DFT results

TiSi2 (Fddd), He trapped at a vacancy of Ti; r2SCAN meta-GGA (remark: not checked against measurements); log₁₀ c_v for 50% He trapping at 100 °C (c_v in vacancies per host atom): -36.7; log₁₀ c_v for 50% He trapping at 400 °C (c_v in vacancies per host atom): -20.2; log₁₀ c_v for 50% He trapping at 800 °C (c_v in vacancies per host atom): -12.5
Ni (Fm-3m, no. 225), vacancy-trapped helium, ferromagnetic phase; r2SCAN on rescaled RPBE geometries (remark: not checked against measurements; this functional tends to overestimate metals' moments); log₁₀ c_v for 50% He trapping at 100 °C (c_v in vacancies per host atom): -37.4; log₁₀ c_v for 50% He trapping at 400 °C (c_v in vacancies per host atom): -20.6; log₁₀ c_v for 50% He trapping at 800 °C (c_v in vacancies per host atom): -12.8